{"compound": "In6Te2SSe3", "system": "sheet", "method": "PBE+D3(BJ)", "remark": "doubtful: it includes the strain energy of another functional's geometry", "mixing energy relative to isostructural In2TeSe and In2SSe sheets [meV atom⁻¹]": -6.474}